{"compound": "Ag2HgSSe3Sn", "space_group": "P1", "method": "r2SCAN+rVV10", "magnetization M [μB per atom]": 0.0}
{"compound": "AuBrS2", "space_group": "C222_1", "method": "vdW-DF3-opt2", "magnetization M [μB per atom]": 0.0}
{"compound": "Al28C21F", "space_group": "R3", "system": "non-spin-polarized", "method": "r²SCAN", "density [g/cm^3]": 3.00, "cohesive energy [eV/atom]": 5.47, "electronic density of states at the Fermi level N(E_F) [per eV per atom]": 0.153}
{"compound": "AlO3Sb(11-20) slab", "space_group": "R3m", "method": "r2SCAN+rVV10", "γ_surf [J/m^2]": 1.3}